DFT results

| compound | system | functional | remark | E_seg relative to a substitutional site in bulk Ru (negative if bound) [eV] |
|---|---|---|---|---|
| Zn at the (11-24)[1-100] symmetric tilt grain boundary of hcp Ru | substituting on the most compressed Ru site, one solute atom per 0.65 nm² | r2SCAN meta-GGA | this method missed its lab check | -0.24 |